ScTiRuFe in F-43m / DFT (PBEsol) / second-order elastic constant C12 105.5 GPa / second-order elastic constant C44 58.62 GPa / largest on-site spin moment 0.200 Bohr magnetons / isotropic Poisson ratio (VRH) 0.315 / polycrystalline longitudinal elastic wave velocity v_l 6.143 km s⁻¹ / polycrystalline transverse sound velocity 3.194 km s⁻¹
IrCoCuAl in F-43m / SOGGA11 / second-order elastic constant C12 167.7 GPa / second-order elastic constant C44 120.6 GPa / largest on-site spin moment 0.972 Bohr magnetons / isotropic Poisson ratio (VRH) 0.338